First-principles data

## niobium iridium boride NbIrB$_3$ in Cmcm, no. 63
r2SCAN results
nearest neighbours (B–B): 1.81 Å
nearest neighbours (Ir–B): 2.18 Å
nearest neighbours (Nb–B): 2.44 Å

## Rb2SiSe4 in C2/m
r²SCAN+rVV10 results
nearest neighbours (Si–Se): 2.20 Å
nearest neighbours (Rb–Se): 3.42 Å

## HoIn3 in Pm-3m
r2SCAN results
nearest neighbours (Ho–In): 3.24 Å

## Cs3CuCd2Cl9 in C2/m
r²SCAN+U+rVV10 results
nearest neighbours (Cu–Cl): 2.34 Å
nearest neighbours (Cd–Cl): 2.52 Å
nearest neighbours (Cs–Cl): 3.46 Å

## K4N2Br3 in C2/c
r²SCAN+rVV10 results
nearest neighbours (N–N): 1.17 Å
nearest neighbours (K–N): 2.77 Å
nearest neighbours (K–Br): 3.15 Å

## ZrH$_2$Se in R3m, no. 160
r2SCAN results
nearest neighbours (Zr–H): 2.05 Å
nearest neighbours (H–H): 2.08 Å
nearest neighbours (H–Se): 2.57 Å

## Cs2Pb3HgBr8 in R3m
r²SCAN+rVV10 results
nearest neighbours (Pb–Br): 2.99 Å
nearest neighbours (Cs–Br): 3.44 Å
nearest neighbours (Hg–Br): 3.45 Å

## BaAg2In4 in Cmmm
r2SCAN results
nearest neighbours (Ag–Ag): 2.75 Å
nearest neighbours (Ag–In): 2.89 Å
nearest neighbours (Ba–Ag): 3.63 Å

## CaSc2Cu4Si4 in Immm
r2SCAN results
nearest neighbours (Si–Si): 2.32 Å
nearest neighbours (Cu–Si): 2.44 Å
nearest neighbours (Sc–Si): 2.81 Å
nearest neighbours (Ca–Si): 2.91 Å

## Cs$_6$BrF$_5$ in C2/m, no. 12
r²SCAN+rVV10 results
nearest neighbours (Cs–F): 2.80 Å
nearest neighbours (Cs–Br): 3.40 Å

## IrGe4 in P3121
r2SCAN results
nearest neighbours (Ir–Ge): 2.53 Å
nearest neighbours (Ge–Ge): 2.56 Å

## Mg-In-Sn compound MgInSn$_2$ in P4/mmm, no. 123
r2SCAN results
nearest neighbours (Mg–Sn): 3.14 Å
nearest neighbours (In–In): 3.35 Å